{"formula": "O vacancy near the interface of monoclinic ZrO2(001) on amorphous SiO2", "case": "m-ZrO2, 5.9 Å from interface 1, 3×Zr coordination", "xc": "HSE06", "remark": "one site in one model; one charge is only metastable; this method missed its lab check", "transition level above valence band of monoclinic ZrO2 (-1/-2) [eV]": 5.26, "transition level below conduction band of monoclinic ZrO2 (-1/-2) [eV]": -0.06, "transition level above valence band of amorphous SiO2 (-1/-2) [eV]": 5.82, "transition level below conduction band of amorphous SiO2 (-1/-2) [eV]": 1.65}